We ran r2SCAN-D4/SMD//B3LYP-D4 on the aqueous cleavage of the Ti-N bond of Ti(OH)3-NH2 (a cluster model of the oxidised surface of a nitride of Ti) by H2O2 (keeping its O-O bond) (3 further explicit waters, etchant at 1 mol/L, a path on which the metal first binds the new group) (remark: this method missed its lab check; the change with temperature is unreliable; the metal has fewer neighbors than in many solids, so may react far more easily than its film; the metal may hold too few waters; ωB97M-V's barriers on metals are below measured ones) and found that its log10 of the Eyring rate per bond in s⁻¹ (80 °C, 1 mol/L of etchant) is 5.5.
When the wet-etch reaction in which aqueous F⁻ breaks the Si-Si bond of silicon modeled as a Si(SiH3)(OH)2-SiH3 cluster (with 3 extra explicit water molecules and 1 M etchant, via an associative route) is calculated with PBE0-D3(BJ)/SMD//B3LYP-D4 (remark: this method missed its lab check; the change with temperature is unreliable), the log10 of the Eyring rate per bond in s⁻¹ (80 °C, 1 mol/L of etchant) is 4.0.
When the SiH2(OH)-SiH3 + HO2⁻ reaction in water (Si–Si bond oxidation, silicon cluster model) (reactants plus 3 explicit H2O, etchant conc. 1 M, multistep oxidative route) is calculated with DLPNO-CCSD(T)/CBS//B3LYP-D4 plus ωB97M-V/SMD solvation (remark: this method missed its lab check; the change with temperature is unreliable), the log10 of the Eyring rate per bond in s⁻¹ (80 °C, 1 mol/L of etchant) is 8.3.
We ran LC-ωPBE-D3(BJ)/SMD//B3LYP-D4 on attack by H2O2, with retention of its O–O bond, that ruptures the Y–O bond of an Y(OH)2(H2O)-OY(OH)2(H2O) cluster representing Y2O3 in aqueous medium (plus 3 explicit H2O, etchant conc. 1 M, route beginning with attachment of the incoming group to the metal) (remark: this method missed its lab check; the change with temperature is unreliable; the metal has fewer neighbors than in many solids, so may react far more easily than its film; the metal may hold too few waters; ωB97M-V's barriers on metals are below measured ones; forms with a further bridge, which can be much lower, were left out) and found that its log10 of the Eyring rate per bond in s⁻¹ (80 °C, 1 mol/L of etchant) is 5.3.
When the aqueous cleavage of the Si-O bond of SiH2(OH)-OSiH3 (a cluster model of hydrogen silsesquioxane) by HF2⁻ (3 further explicit waters, etchant at 1 mol/L, associative path) is calculated with PBE0-D3(BJ)/SMD//B3LYP-D4 (remark: this method missed its lab check; the change with temperature is unreliable), the log10 of the Eyring rate per bond in s⁻¹ (80 °C, 1 mol/L of etchant) is 4.7.
We ran r2SCAN-D4/SMD//B3LYP-D4 on attack by H2O2, with retention of its O–O bond, that ruptures the In–O bond of an In(OH)2(H2O)-OIn(OH)2(H2O) cluster representing In2O3 in aqueous medium (plus 3 explicit H2O, etchant conc. 1 M, route beginning with attachment of the incoming group to the metal) (remark: this method missed its lab check; the change with temperature is unreliable; the metal has fewer neighbors than in many solids, so may react far more easily than its film; the metal may hold too few waters; ωB97M-V's barriers on metals are below measured ones; forms with a further bridge, which can be much lower, were left out) and found that its log10 of the Eyring rate per bond in s⁻¹ (80 °C, 1 mol/L of etchant) is 6.9.
We ran r2SCAN-D4/SMD//B3LYP-D4 on the aqueous cleavage of the Si-O bond of SiF2-O in the ring SiF2O(SiH2O)2 (a cluster model of strained SiO2) by water (in neat water with 3 additional explicit waters, associative route) (remark: this method missed its lab check; the change with temperature is unreliable) and found that its log10 of the Eyring rate per bond in s⁻¹ (80 °C, in pure water) is 6.3 and its log10 of the Eyring rate per bond in s⁻¹ (160 °C, in pure water) is 6.1.
We ran ωB97M-V/C-PCM//B3LYP-D4 on aqueous Ge–H oxidation of germanium, modeled as a GeH(GeH3)2-H cluster, with H2O2 as the oxidant (oxidation by a one-step mechanism, 1 mol dm⁻³ etchant, 3 explicit water molecules added) (remark: this method missed its lab check; the change with temperature is unreliable; B3LYP-D4 and ωB97M-V disagree, so the saddle may be misplaced; probably too high, as this functional overestimates saddles with a long O-O bond; ωB97M-V's barriers for Ge and SiGe are far above those from measured etch rates) and found that its log10 of the Eyring rate per bond in s⁻¹ (80 °C, 1 mol/L of etchant) is -14.1.
We ran r2SCAN-D4/SMD//B3LYP-D4 on H3PO4-facilitated water attack on cluster-modeled SiCN (Si(NH2)3-N(CH3)2) with Si-N bond rupture in an aqueous medium (with 3 extra explicit water molecules and 1 M etchant, via an associative route) (remark: this method missed its lab check; the change with temperature is unreliable; probably overstates the barrier, as another protonated group would leave first; ωB97M-V's Si-N barriers are far below those from measured etch rates) and found that its log10 of the Eyring rate per bond in s⁻¹ (80 °C, 1 mol/L of etchant) is 0.9 and its log10 of the Eyring rate per bond in s⁻¹ (160 °C, 1 mol/L of etchant) is 3.3.
When F⁻-mediated splitting of SiH2(OH)-SnH3 (SiGeSn model cluster) at its Si–Sn bond under aqueous conditions (3 additional explicit water molecules, 1 M etchant, direct pathway without adduct formation) is calculated with r2SCAN-D4/SMD//B3LYP-D4 (remark: this method missed its lab check; the change with temperature is unreliable; a lower path may exist), the log10 of the Eyring rate per bond in s⁻¹ (80 °C, 1 mol/L of etchant) is 4.9.
When HF2⁻ attack on a Ga(OH)F(H2O)-OGa(OH)2(H2O) cluster representing Ga2O3 with Ga–O bond rupture in aqueous medium (plus 3 explicit H2O, etchant conc. 1 M, route beginning with attachment of the incoming group to the metal) is calculated with ωB97M-V/C-PCM//B3LYP-D4 (remark: this method missed its lab check; the change with temperature is unreliable; the metal has fewer neighbors than in many solids, so may react far more easily than its film; the metal may hold too few waters; ωB97M-V's barriers on metals are below measured ones; forms with a further bridge, which can be much lower, were left out), the log10 of the Eyring rate per bond in s⁻¹ (80 °C, 1 mol/L of etchant) is 7.3.
We ran ωB97M-V/C-PCM//B3LYP-D4 on the oxidation by aqueous H2O2 of the Si–Si bond in silicon modeled as a Si(OH)3–SiH3 cluster (reactants plus 2 explicit H2O, etchant conc. 1 M, multistep oxidative route) (remark: this method missed its lab check; the change with temperature is unreliable) and found that its log10 of the Eyring rate per bond in s⁻¹ (80 °C, 1 mol/L of etchant) is -2.2.